DFT results

At the DD-PBE0 on HSE06 geometries level, W on Hf's site in HfO2 in Pca21 (charge -2, spin 1, about C1 symmetry, nucleus: Hf with 7 O at 2.06 to 2.21 Å, 3.45 Å from the atom with the most spin) (remark: this charge is never the stable one; the electron may be partly the host's own) shows an integrated spin magnetization in the atom's Voronoi volume of 0.003 electrons.